Al₄AsGa₂P₅ (space group P3m1, trigonal) by mTASK → hole mass (harmonic mean over directions) 0.405 m_e
NiAs2 (space group Pnnm), on the lattice of NiP2 by r2SCAN meta-GGA (remark: doubtful: two programs disagree under PBEsol) → resistivity times mean free path, ρλ (mean over directions) 18.10 10⁻¹⁶ Ω m²